DFT results

bare (0001)-oriented ruthenium surface, O atom (in O3Ru; bonded to Ru, and to Ru of the surface) of the adsorbed product of the step RuO4 → RuO3* + O*, surface concentration Γ = 0.99 nm⁻² by PBEsol ΔSCF on r2SCAN+rVV10 geometries (remark: not checked against measurements; the product may have lower forms) -> core-level O 1s binding-energy shift (relative to O bonded to Ru in gaseous RuO4, after adding the adsorbate-free surface's work function) -4.52 eV
diamond cubic Si, substitutional Ni (Ni_Si), energetically preferred configuration in each charge state by HSE06 hybrid DFT (remark: the spin is unsure; a charge isn't stable at this strain) -> transition level above the valence band top at -2% biaxial strain in the (001) plane in the most favourable orientation (+1/0) -0.178 eV, transition level above the valence band top at +2% biaxial strain in the (001) plane in the most favourable orientation (+1/0) -0.097 eV, transition level above the valence band top at -1% strain under uniaxial stress along [110] in the most favourable orientation (+1/0) -0.011 eV
hydroxylated monoclinic ZrO2(-111), with 4.5 bridging OH per nm², reaction O-Zr(NMe2)3* → O-Zr(NMe2)(NMeCH2)* + HNMe2 (hydrogen transfer between ligands; following O-H* + Zr(NMe2)4 → O-Zr(NMe2)3* + HNMe2; the grafted Zr is bonded to two O of the surface), 1.33 nm² cell by HSE06-D3(BJ)//r2SCAN+rVV10 (remark: not checked against measurements) -> reaction energy (to the separated products) 2.15 eV, reaction energy (to the separated products, at the best site found) 1.98 eV, reaction energy (to the adsorbed products, before desorption) 0.94 eV, desorption energy of the gaseous product 1.21 eV
SiO2 on Si(001) (model 2), Si atom (bonded to 4 Si at 2.34 to 2.39 Å; 2.3 Å from the defect's centre; 1.5 Å into the Si from the interface) at an O vacancy with added H (charge +1; 1.3 Å into the Si from the interface) in a stack by r2SCAN ΔSCF on HSE06 geometries (remark: atoms' shifts narrowly missed their lab check; one small model of the interface; the frozen core made Si's shifts 12% too large in test molecules) -> core-level Si 2p binding-energy shift (relative to the mean line inside the Si without the defect) 0.41 eV